First-principles data

r2SCAN on PBEsol geometries gives germanium atoms randomly occupying tantalum lattice sites in tantalum metal [Im-3m] (3.0 defects per 100 lattice sites) an electronic density of states at the Fermi energy, N(E_F) of 1.1 states/(eV atom). DFT-r2SCAN predicts that Al on Ga's site next to interstitial Be in wurtzite GaN [P63mc] (charge +2, Cs symmetry, local vibrational mode: the 4th highest of 10 found about its light atoms, mostly of atoms other than the defect's Be and Al) (remark: further local modes may be missing; may lie within the host's longitudinal optical band) has a mode kinetic energy fraction on N at 1.85 Å from the defect's Al of 0.35, a mode kinetic energy fraction on N at 1.83 Å from the defect's Al of 0.08, a fractional contribution of the defect's aluminum atom to the kinetic energy of the mode of 0.08, a squared amplitude of the normalized mass-weighted eigenvector on a N atom close to the defect of 0.07, a mode kinetic energy fraction on N at 1.68 Å from the defect's Be of 0.02 and a fractional contribution of the defect's beryllium atom to the kinetic energy of the mode of 0.02. harmonic transition-state theory on rev-vdW-DF2 predicts that the elementary step AlH₂(ads) + CuCl(ads) → AlH₂Cl(ads) + Cu(ads) on θ-CuAl₂(101) (Al/Cu termination) (remark: this method missed its lab check on barriers) has a lg(k_f/s⁻¹) at 200 °C, site-normalised, unit coverages of 9.9, a lg(k_f/s⁻¹) at 300 °C, site-normalised, unit coverages of 10.3, a lg(k_f/s⁻¹) at 400 °C, site-normalised, unit coverages of 10.7 and a base-10 logarithm of the per-site reverse rate constant in s⁻¹ at 300 °C and unit coverages of 8.8. transition-state theory with Eckart tunneling on ωB97M-V//ωB97X-D3(BJ) predicts that the gas-phase oxidative addition Rh(MeCp) + CH3OH → RhH(CH3O)(MeCp) (remark: this method missed its lab check on rates; needs a change of spin, so may be far slower; another path, which needs no crossing of spins, may set the rate; may be far slower at low pressure) has a log10 of the singlet-channel reaction efficiency k/k_coll at 100 °C in the high-pressure limit of -8.0, a log10 of the singlet-channel reaction efficiency k/k_coll at 200 °C in the high-pressure limit of -7.7, a log10 of the singlet-channel reaction efficiency k/k_coll at 300 °C in the high-pressure limit of -7.5 and a log10 of the singlet-channel reaction efficiency k/k_coll at 400 °C in the high-pressure limit of -7.3. r2SCAN+rVV10 gives an individual B atom on the (111) surface of Ni (remark: not checked against measurements; the program warned about an electronic state) an E_ads (vs. isolated atom, negative = bound) of -5.768 eV. DFT-r2SCAN gives vanadium (V, which isn't a vacancy) on Si's site next to a vacancy of C in 4H-SiC [P63mc] (in its lowest form at each charge) (remark: the spin is unsure; not checked against measurements) a minimum principal component of the elastic dipole tensor for q = 0 (positive = expansive) of -10.7 eV, a P_2 (q = 0), elastic dipole tensor eigenvalue with P_1 ≤ P_2 ≤ P_3 (positive for expansion) of -1.4 eV and a largest principal value of the elastic dipole tensor in charge state 0 (positive for lattice expansion) of 8.1 eV. optB88-vdW//rev-vdW-DF2 gives the reaction cyclo[CH(SiH2)CHCHCHCH]* → cyclo[CH(SiH)CHCHCHCH]* + H* on Si-terminated HfSi(210) (axes b < c < a) (remark: the same calculation in rev-vdW-DF2 missed its lab check) a barrier height from the adsorbed reactant to the transition state of 0.32 eV. DFT-r2SCAN predicts that Si self-diffusion along the Σ3 (111)[1-10] symmetric tilt grain boundary in diamond-cubic Si (charge 0) (remark: not checked against measurements) has a Si vacancy formation energy of 3.90 eV and a formation energy of the Si self-interstitial atom (SIA) of 3.77 eV. r2SCAN-D4/SMD//B3LYP-D4 predicts that the H₃PO₄-induced splitting of the Si–N bond in a water-solvated silicon nitride cluster (SiF₃-NHSi(NH₂)₃) (associative attack at 1 molar etchant, with 3 more water molecules included explicitly) (remark: this method missed its lab check; the change with temperature is unreliable; ωB97M-V's Si-N barriers are far below those from measured etch rates) has a log10 of the per-bond transition state theory rate in s⁻¹ at 80 °C in 1 M etchant of 8.5 and a log10 of the per-bond transition state theory rate in s⁻¹ at 160 °C in 1 M etchant of 9.1. DFT-r2SCAN gives ruthenium on the gallium site in luzonite-type Ga₀.₇₅Al₀.₂₅As (ordered phase of the alloy) (remark: the spin is unsure) a number of unpaired electrons (q = +1) of 0.0, a number of unpaired electrons (q = 0) of 1, a number of unpaired electrons (q = -2) of 3, a Ru local moment for q = 0 (PAW sphere) of 0.56 μ_B and a Ru local moment for q = -2 (PAW sphere) of 1.73 μ_B. r2SCAN on HSE06 geometries gives Ge on Al's site next to Zn on Al's site in alpha-Al2O3 [R-3c] (charge -1, spin 1/2, about C3 symmetry, nucleus: Al with 6 O at 1.85 to 2.00 Å, 3.56 Å from the atom with the most spin, mean of 3 alike) (remark: this charge is never the stable one; the isotropic part lacks core polarization) a ²⁷Al Fermi contact coupling A_iso of 3.74 MHz and a ²⁷Al anisotropic hyperfine constant b (A∥ = a + 2b) of 0.69 MHz. ωB97M-V/C-PCM//B3LYP-D4 gives the aqueous oxidation of the Si-C bond in Si(OH)₂F-CH₃, a cluster model of a low-k organosilicate, by H₂O₂ with F⁻ (3 additional explicit water molecules, 1 M preassociated etchant, stepwise oxidation) (remark: this method missed its lab check) a G_rel of the reactant complex (RC) at 25 °C, with the infinitely separated reactants set to zero of 2.0 kJ mol⁻¹, a ΔG_TS1 vs. isolated reactants (Si–O bond making plus 2 H transfers, T = 25 °C) of 58.2 kJ mol⁻¹, a ΔG(separated reactants → intermediate adduct) at 25 °C of 54.0 kJ mol⁻¹ and a Gibbs free energy of the product complex relative to the separated reactants at 25 °C of -329.9 kJ mol⁻¹. r2SCAN+rVV10 predicts that BCl₃/fluorinated MgO(111), 13.1 nm⁻² bridging F (intact molecule, surface coverage 1.09 nm^-2) has a surface deformation energy of 0.00 eV, an adsorbate strain energy (distortion/interaction analysis) of 0.00 eV, an interaction energy (E_int) of the distorted fragments, adsorbate and surface of -0.32 eV, an adsorption energy contribution from nonlocal vdW correlation of -0.23 eV, a ΔZPE of adsorption of 0.01 eV and a harmonic wavenumber of the highest-frequency adsorbate mode of 946 cm^-1. LAK on r2SCAN geometries predicts that an In atom (bonded to 5 O; 3.50 Å from the defect) at an O vacancy (charge +2; the missing O was bonded to 1 In and 2 Ga; nearest metals Ga at 1.7 Å, In at 2.3 Å, Ga at 2.9 Å, Ga at 3.0 Å and In at 3.5 Å) in amorphous multicomponent oxide with In, Ga and Zn cations in a mole ratio of 3:2:1 (remark: such values missed their lab check, which had only other elements; a learned potential made the glass) has a C_Q(¹¹⁵In) of -87 MHz. harmonic transition-state theory on RPBE//rev-vdW-DF2 gives the reaction SiI3CH3* → CH3* + SiI3* on Si/Ti-terminated C54-TiSi2(131) (axes a < b < c) (remark: an adsorbate has partly split; it probably has a faster way to split; only an estimate, as no saddle converged) a log₁₀ of the forward rate constant k_f (s⁻¹) at 200 °C of 5.8, a log₁₀ of the forward rate constant k_f (s⁻¹) at 300 °C of 7.0 and a log₁₀ of the forward rate constant k_f (s⁻¹) at 400 °C of 7.8. rev-vdW-DF2 predicts that an ordered monolayer of the thiol C12H26S (R-SH → RS* + H*, R = dodecyl, H* on a surface anion) on adsorbate-free RuO₂(110) (packing density 2.55 molecules/nm², 1 per supercell) (remark: this kind of calculation missed its lab check; r2SCAN+rVV10's magnetism here may be an artefact; without spin, though the layer may be magnetic) has an adlayer thickness from the outermost atom of the uncoated surface to that of the adsorbates, disregarding hydrogen of 7.9 Å. ωB97M-V//ωB97X-D3(BJ) gives the gas-phase proton-transfer reaction SiH₂Cl₂ + PH₃ → PH₂SiH₂Cl + HCl (remark: this method missed its lab check on activation energies) a Δ‡H at 298 K (singlet PES, referenced to separated reactants) of 156.6 kJ mol⁻¹. r2SCAN+rVV10//rev-vdW-DF2 predicts that the reaction Ru(C2H5)Cp(CO)2* → Ru(C2H5)Cp(CO)* + CO* on Ru(10-15) precovered with 8.9 CO per nm² (periodic surface cell of 1.69 square nanometres) (remark: the same calculation in rev-vdW-DF2 missed its lab check on clean surfaces' barriers; any barrier to entering the layer is left out) has an apparent activation energy relative to the gas-phase reactant of -2.21 eV. r2SCAN+rVV10 predicts that a shorted capacitor of wurtzite Zn0.67Mg0.33O (0001) between Ti-ended TiB2(0001) electrodes (8 cation planes thick, ordered alloy with zigzag chains of the rarer cation, AlB2-type TiB2 strained to fit the film, single domain, at the interface that the polarization points away from) (remark: not checked against measurements; the electrode is strained by up to 7.3%; an interface reacted) has an interfacial Mg–Ti contact density (Mg in the film, Ti in the electrode) of 11.0 per nm², a d_min(Mg_film–Ti_electrode) of 2.98 Å and a ⟨d⟩ of Mg(film)–Ti(electrode) contacts of 2.98 Å. r2SCAN+rVV10 gives a freestanding (001)-oriented Hf₀.₅Zr₀.₅O₂ thin film 6 cation layers thick, cut from the ferroelectric orthorhombic Pca2_1 phase (polar c axis, alternating Hf and Zr planes, 1 H₂O adsorbed on each surface per 26 Å² cell, surfaces labeled by the as-cut polarization) (remark: not checked against measurements; the film left that phase as it relaxed, and what it became depends on the search) a relative change in interlayer spacing from the bulk value for cation layers 1 and 2 (layer 1 at the positive face of the polarisation) of 3.7 %, a relative change in interlayer spacing from the bulk value for cation layers 2 and 3 (layer 1 at the positive face of the polarisation) of 4.2 %, a relative change in interlayer spacing from the bulk value for cation layers 4 and 5 (layer 1 at the positive face of the polarisation) of 4.2 % and a relative change in interlayer spacing from the bulk value for cation layers 5 and 6 (layer 1 at the positive face of the polarisation) of 2.8 %. r2SCAN+rVV10 predicts that the reaction Hf(Me2amd)* + F* + H(Me2amd)(g) → Hf(Me2amd)2* + HF(g) (Me2amd = N,N'-dimethylacetamidinate) at the added Hf atom (originally bonded to 6 F) on HfF₄(100) with a single HfF₄ unit added (in-plane supercell area: 1.52 nm2) (remark: not checked against measurements) has a ΔE of ligand uptake of 0.00 eV. r2SCAN+rVV10 with HSE06 band edges gives chlorine on the tellurium site in zinc-blende cadmium(II) telluride (remark: this method missed its lab check) a highest stable charge q of 1 e and a lower limit of the stable charge states of 0.00 e. PBEsol ΔSCF on HSE06 geometries gives a Si atom (bonded to 3 O at 1.59 to 1.83 Å and 1 N at 1.67 Å; 2.5 Å from the defect's centre; 1.2 Å into the amorphous SiO2 from the interface) at an O vacancy (charge +2; 0.2 Å into the amorphous SiO2 from the interface) in a stack of SiO₂-covered Si₃N₄ (remark: atoms' shifts narrowly missed their lab check; one small model of the interface; the defect has rebonded away from its first site; a final state kept from drawing electrons into an empty level; the frozen core made Si's shifts 12% too large in test molecules) a Si 2p core-level shift (CLS) referenced to the same atom in the defect-free cell of 1.83 eV, an initial-state part of the defect-induced Si 2p BE shift (same atom, with vs. without the defect) of 1.98 eV and a final-state (screening) contribution to the Si 2p binding energy shift relative to the same atom in the defect-free structure of -0.15 eV. r2SCAN+rVV10 predicts that wurtzite ZnO with 25% Na and 25% In on the cation sublattice (fully relaxed, one Zn₂₄Na₁₂In₁₂O₄₈ SQS, uniform switching through the layered hexagonal (P6_3/mmc) structure) (remark: not checked against measurements; the band's highest image may be no saddle) has a polarization reversal barrier of 10.3 meV per formula unit.